| formula | space group | system | theory | remark | result |
|---|---|---|---|---|---|
| IrPtSi2 | Pmc2_1, #26 | - | DFT-LDA | - | density of states N(E) averaged over approximately EF ± 0.2 eV 0.146 states/eV per atom |
| TiRh5 | Cmmm | -2% uniaxial strain along [001] | DFT-LDA | - | density of states N(E) averaged over approximately EF ± 0.2 eV 1.046 states/eV per atom; E_strain 4.968 meV atom⁻¹; uniaxial stress (+ tensile, − compressive) -5.932 GPa |
| La2AuSi | Amm2, #38 | - | PBEsol+D3(BJ) | - | density of states N(E) averaged over approximately EF ± 0.2 eV 0.931 states/eV per atom; average Fermi velocity 2.653 10⁵ m/s |
| CaLaIrIn | Amm2 | - | MS1 | - | density of states N(E) averaged over approximately EF ± 0.2 eV 0.600 states/eV per atom; average Fermi velocity 3.759 10⁵ m/s |
| Zr3CN | R-3, #148 | - | DFT-LDA | - | density of states N(E) averaged over approximately EF ± 0.2 eV 0.739 states/eV per atom |
| B2 RuAl | - | +1% biaxial strain in the (110) plane | rSCAN | - | density of states N(E) averaged over approximately EF ± 0.2 eV 0.778 states/eV per atom; average Fermi velocity 5.670 10⁵ m/s |
| MnFeInGa | Pmmm, #47 | -2% biaxial strain in the (010) plane | hybrid DFT (HSE06) | - | density of states N(E) averaged over approximately EF ± 0.2 eV 0.268 states/eV per atom; spin polarization near the Fermi level 5.93 %; max. atomic spin moment ms 4.164 Bohr magnetons; E_strain 8.638 meV atom⁻¹; average of the two in-plane principal stresses (tension taken as positive) -4.514 GPa |
| Ti2AuC | R-3m, #166 | - | WC | - | density of states N(E) averaged over approximately EF ± 0.2 eV 0.895 states/eV per atom; average Fermi velocity 2.259 10⁵ m/s |
| HfMoPt4 | Pmmm, #47 | - | optB86b-vdW+SOC | - | density of states N(E) averaged over approximately EF ± 0.2 eV 0.577 states/eV per atom |
| WPd2Ag | P4/mmm, #123 | - | DFT (PBEsol) | - | density of states N(E) averaged over approximately EF ± 0.2 eV 0.459 states/eV per atom; average Fermi velocity 5.610 10⁵ m/s; modulus of rigidity (Hill average) 81.48 GPa; VRH Young's modulus 214.9 GPa; elastic stiffness constant C11 359.8 GPa; elastic stiffness constant C12 95.03 GPa |
| Ti4NiGaC2 | P-6m2, #187 | - | vdW-DF-cx | - | density of states N(E) averaged over approximately EF ± 0.2 eV 0.492 states/eV per atom |
| TiAl3-type Pd3In | I4/mmm | +2.25% uniaxial strain along [110] | LAK | - | density of states N(E) averaged over approximately EF ± 0.2 eV 0.328 states/eV per atom; average Fermi velocity 7.917 10⁵ m/s |
| VRh | Cmmm, #65 | +4.5% biaxial strain in the (100) plane, other dimensions held | hybrid DFT (HSE06) | - | density of states N(E) averaged over approximately EF ± 0.2 eV 0.281 states/eV per atom; average Fermi velocity 3.227 10⁵ m/s; E_strain 88.91 meV atom⁻¹; average of the two in-plane principal stresses (tension taken as positive) 21.39 GPa |
| BePbSb2 | I-42d | +2% biaxial strain in the (100) plane, other dimensions held | HSEsol | - | density of states N(E) averaged over approximately EF ± 0.2 eV 0.035 states/eV per atom; E_strain 7.910 meV atom⁻¹; average of the two in-plane principal stresses (tension taken as positive) 2.147 GPa |
| Ti3S2Se4 | P-3m1, #164 | - | DFT (r2SCAN) | - | density of states N(E) averaged over approximately EF ± 0.2 eV 0.235 states/eV per atom |
| Ti2Se | P6_3/mmc, #194 | - | HISS | - | density of states N(E) averaged over approximately EF ± 0.2 eV 0.413 states/eV per atom |
| Fe2Pt2Al | C2/m, #12 | - | LDA (VWN) | - | density of states N(E) averaged over approximately EF ± 0.2 eV 0.809 states/eV per atom; spin polarization near the Fermi level -45.16 %; max. atomic spin moment ms 2.514 Bohr magnetons |
| Au8Al | I4/mmm | - | DFT (r2SCAN) | doubtful | density of states N(E) averaged over approximately EF ± 0.2 eV 0.311 states/eV per atom |
| Ti2Si | P-62m, #189 | - | optB86b-vdW | - | density of states N(E) averaged over approximately EF ± 0.2 eV 0.602 states/eV per atom |
| Hf2CN | Pnnm, #58 | - | hybrid DFT (HSE06) | - | density of states N(E) averaged over approximately EF ± 0.2 eV 0.193 states/eV per atom |
| GeSc2STe3 | R3m, #160 | +0.5% biaxial strain in the (0001) plane | r2SCAN+rVV10 | - | density of states N(E) averaged over approximately EF ± 0.2 eV 0.247 states/eV per atom; E_strain 0.446 meV atom⁻¹; average of the two in-plane principal stresses (tension taken as positive) 0.540 GPa |
| VWIr2 | Cmmm, #65 | - | hybrid DFT (HSE06) | - | density of states N(E) averaged over approximately EF ± 0.2 eV 0.547 states/eV per atom; average Fermi velocity 6.208 10⁵ m/s; modulus of rigidity (Hill average) 181.1 GPa; VRH Young's modulus 462.0 GPa; νH 0.276; polycrystalline longitudinal sound velocity 5.674 km s⁻¹ |
| CaPd2Al | Pmmn, #59 | - | N12 | doubtful | density of states N(E) averaged over approximately EF ± 0.2 eV 0.380 states/eV per atom |
| VAl | Cmcm | - | DFT (r2SCAN) | - | density of states N(E) averaged over approximately EF ± 0.2 eV 0.568 states/eV per atom; average Fermi velocity 3.303 10⁵ m/s; energy per atom referenced to the Cmmm structure 109.2 meV atom⁻¹ |